1. LiNbPtCd (space group F-43m): DFT (r2SCAN) heat of formation -0.39 eV atom⁻¹
2. Y3Ru2Cd (space group P4/mmm): DFT (LDA) (remark: doubtful: it includes the strain energy of another functional's geometry) heat of formation -0.35 eV atom⁻¹